formula; symmetry; system; functional; nearest-neighbour Fe–N distance, charge state +2 [Å]; nearest-neighbour Fe–N distance, charge state +1 [Å]; nearest-neighbour Fe–N distance, charge state 0 [Å]; nearest-neighbour Fe–C distance, charge state -1 [Å]; nearest-neighbour Fe–C distance, charge state -2 [Å]; nearest-neighbour Fe–C distance, charge state -3 [Å]
silicon carbodiimide nitride; Aea2, #41; Fe in an interstitial position; DFT (r2SCAN); 2.12; 2.03; 1.90; 1.99; 1.89; 1.83